AgNO3 (R-3c) / RS-DDH / computed smallest direct gap 3.751 eV
SnZn₃SSe₃ (P3m1) / r2SCAN / computed band gap 0.41 eV
Cd₃Sn₃Bi₂AsSb₃ (Cm) / PBEsol / density of states within about 0.4 eV of the Fermi level 0.244 states/eV per atom / shear modulus (Hill average) 11.00 GPa / Young's modulus (Hill average) 30.22 GPa / highest zone-centre vibration of the computed cell 216.8 cm⁻¹ / energy of mixing from CdSnAsSb and CdSnBiSb in the R3m structure -3.186 meV/atom / Poisson's ratio (Hill average) 0.374
ordered PbS₀.₅Se₀.₅ (C2/m), -3% biaxial strain in the (001) plane / r2SCAN / energy relative to the unstrained cell 17.28 meV/atom / mean in-plane stress, positive in tension -3.384 GPa
ordered BeZn₀.₅Hg₀.₅S₂ (P-42m), +0.5% biaxial strain in the (001) plane / GLLB-SC / computed band gap 3.16 eV
Na₂HgSiSeTe₃ (Cm) / M06-HF (remark: doubtful) / computed band gap 5.62 eV
ordered ReS₁.₂₅Se₀.₇₅ (P3m1) / rVV10+SOC / computed band gap 0.00 eV
ordered WOI₂.₅Br₁.₅ (P1) / LDA (remark: doubtful: it includes the strain energy of another functional's geometry) / formation energy -1.12 eV per atom
KAgCdSeS (P-1) / r2SCAN+D3(BJ) / computed smallest direct gap 2.582 eV
CdMg₂S₂Se (R3m) / HISS / volume 24.5 Å³ per atom
AgIn₅S₈ (silver indium sulfide) (P-42m) / r2SCAN / computed smallest direct gap 1.218 eV
CsNaMgO₂ (cesium sodium magnesium oxide) (C2/c) / PBEsol / elastic Debye temperature 293.5 K
intermetallic ScAuAg (I4mm) / SevenNet-l3i5 (machine-learned potential) / volume 18.9 Å³ per atom
Y₂Ir₆B (yttrium iridium boride) (Fm-3m) / SevenNet-l3i5 (machine-learned potential) / longitudinal speed of sound in a polycrystal 4.072 km/s / transverse speed of sound in a polycrystal 1.780 km/s / elastic Debye temperature 238.8 K
Ti2Ta2Ru (I4/mmm) / PBEsol / volume 15.9 Å³ per atom
ordered CoSn₀.₂₅Ge₁.₇₅ (P-43m) / PBEsol / volume 15.1 Å³ per atom
Hf2Ti2O (P4/mmm) / r2SCAN / lowest optical phonon at the zone centre (negative if imaginary) 132.2 cm⁻¹
BAl₄As₄Sb (I-4m2) / HSE06 (remark: without LO-TO splitting) / highest zone-center phonon frequency 575 cm⁻¹
TiNb₂CN₂ (P3m1) / BEEF-vdW (remark: doubtful: the cells may be in different spin or electronic states, so their differences needn't come from the stated change) / density of states within about 0.2 eV of the Fermi level 0.497 states/eV per atom
ordered Hg₀.₄Zn₀.₆S₀.₂Te₀.₈ (R3m) / r2SCAN+rVV10+SOC / volume 28.7 Å³ per atom
Co₈Al₃C (cobalt aluminum carbide) (P422) / r2SCAN (remark: without LO-TO splitting) / highest zone-center phonon frequency 593 cm⁻¹
intermetallic HfSc₂Au (P4/mmm) / r2SCAN (remark: without LO-TO splitting) / highest zone-center phonon frequency 193 cm⁻¹
InGaAl₄N₃P₃ (Cm), +1.5% uniaxial strain along [100] / r2SCAN+D4 / energy relative to the unstrained cell 1.891 meV/atom / uniaxial stress, positive in tension 2.590 GPa
RbAgSe (rubidium silver selenide) (P6₃/mmc) / MN15 / computed smallest direct gap 2.281 eV
Pb₂HfGeN₄ (Cm) / HSE06 / computed smallest direct gap 3.169 eV / hole mass (harmonic mean over directions) 0.754 m_e
Sc₃InBi₂O₄ (scandium indium bismuth oxide) (Amm2) / LDA (remark: doubtful: the cell and its end members may not have kept one structure) / energy of mixing from Sc2BiO2 and In2BiO2 in the I4/mmm structure -5.525 meV/atom
Pt2Al (Fm-3m), on the lattice of Au2Al / r2SCAN / mean distance to the nearest neighbour 2.615 Å / mean distance from the Pt site to its 4 nearest neighbours 2.615 Å
intermetallic MgScCuSn (F-43m), on the lattice of MgScPdSn / r2SCAN (remark: without LO-TO splitting) / highest zone-center phonon frequency 224 cm⁻¹
alpha-elemental boron (R-3m), +1.2% biaxial strain in the (0001) plane / PBEsol / energy relative to the unstrained cell 3.587 meV/atom / mean in-plane stress, positive in tension 6.516 GPa
intermetallic HfRhBi (F-43m) / B3PW91 / computed smallest direct gap 1.127 eV
intermetallic Ti₃Ga (Pm-3m) / HISS / density of states within about 0.2 eV of the Fermi level 0.645 states/eV per atom
SrHfNb₂O₈ (strontium hafnium niobium oxide) (P-3m1) / TM (remark: doubtful) / hole mass (harmonic mean over directions) 3.221 m_e